DFT results

unsupported (100) nanosheet comprising 6 cationic layers of orthorhombic Pbcn-HfO2, indexed on a 4.9 × 5.7 × 5.2 Å cell, with 2 H2O taken up on each face per 30 Å² cell by LDA on r2SCAN+rVV10 geometries (remark: not checked against measurements; sensitive to the arrangement of H) → absolute difference in E_vac between the top and bottom surfaces 0.00 eV